r²SCAN shifted to the HSE06 gap predicts that Na5NiO2S [P4/mmm, #123] has a threshold energy for direct absorption of 1 per micrometer of 2.83 eV, a calculated blueshift of the absorption onset from the bandgap of 0.03 eV, a threshold energy for direct absorption of 10 per micrometer of 3.99 eV, an absorption coefficient at 589 nm from direct transitions of 0.00 per μm and a maximum theoretical PV efficiency for a 0.5-micrometer-thick absorber (direct absorption only) of 1.9 %.